Calculated properties

At the rev-vdW-DF2 level, Pd in place of one Si atom 5.4 Å below the Sc-terminated ScSi(010) surface (axes c < a < b) (remark: run without spin, though it may be magnetic) shows a z(Pd) − z(top atoms of clean surface) of -5.36 Å, a Pd off-centering distance of 0.03 Å, a nearest-neighbor Pd–Si distance of 2.46 Å, a nearest-neighbor Pd–Sc distance of 2.74 Å, a QTAIM charge of Pd of -1.73 e and a greatest distance moved by a host atom of 0.04 Å.
According to rev-vdW-DF2, a single substitutional Pd impurity in the surface plane of Rh(100) has a z(Pd) − z(top atoms of clean surface) of 0.12 Å, a Pd off-centering distance of 0.12 Å, a nearest-neighbor Pd–Rh distance of 2.73 Å, a QTAIM charge of Pd of -0.11 e and a greatest distance moved by a host atom of 0.04 Å.
At the rev-vdW-DF2 level, substitutional Pd at the Ni site 2.1 Å below the Al/Ni-terminated NiAl(110) surface shows a z(Pd) − z(top atoms of clean surface) of -2.11 Å, a Pd off-centering distance of 0.03 Å, a nearest-neighbor Pd–Al distance of 2.54 Å, a nearest-neighbor Pd–Ni distance of 2.82 Å, a QTAIM charge of Pd of -1.93 e and a greatest distance moved by a host atom of 0.12 Å.
According to rev-vdW-DF2, substitutional Pd at the Rh site 4.3 Å below the Al/Rh-terminated RhAl(110) surface has a z(Pd) − z(top atoms of clean surface) of -4.32 Å, a Pd off-centering distance of 0.01 Å, a nearest-neighbor Pd–Al distance of 2.62 Å, a nearest-neighbor Pd–Rh distance of 2.95 Å, a QTAIM charge of Pd of -1.51 e and a greatest distance moved by a host atom of 0.05 Å.
According to rev-vdW-DF2, a single substitutional Pd impurity in the surface plane of Ru(10-10) has a z(Pd) − z(top atoms of clean surface) of 0.11 Å, a Pd off-centering distance of 0.11 Å, a nearest-neighbor Pd–Ru distance of 2.67 Å, a QTAIM charge of Pd of -0.27 e and a greatest distance moved by a host atom of 0.03 Å.
At the rev-vdW-DF2 level, Pd in place of one Ta atom 2.2 Å below the Ta(110) surface shows a z(Pd) − z(top atoms of clean surface) of -2.32 Å, a Pd off-centering distance of 0.08 Å, a nearest-neighbor Pd–Ta distance of 2.81 Å, a QTAIM charge of Pd of -1.12 e and a greatest distance moved by a host atom of 0.04 Å.